At the r²SCAN+D3(BJ)-ATM level, Na<sub>2</sub>ScPS<sub>4</sub> (P2/m) shows a volume of 19.1 Å3/atom.
According to DFT-PBEsol, Ra<sub>2</sub>LaFeO<sub>6</sub> (Fm-3m) (remark: not the ground state) has a volume of 14.8 Å3/atom.
According to DFT-PBEsol, Hg3ZnS3Se (P3m1) has a volume of 24.6 Å3/atom.
At the mBEEF level, RuRh2Zn (P4/mmm) shows a volume of 13.4 Å3/atom.